DFT (PBEsol) predicts that cubic BaSrLaFeO₆ (space group F4̄3m) (remark: not the ground state; doubtful: the cell and its end members may not have kept one structure) has a mixing energy relative to Ba₂LaFeO₆ and Sr₂LaFeO₆ in the Fm3̄m structure of 1.580 meV atom⁻¹.